First-principles data

When Al2O8PTa (#65) (P = 6 GPa) is calculated with PBEsol, the average volume per atom is 8.9 Å³/atom.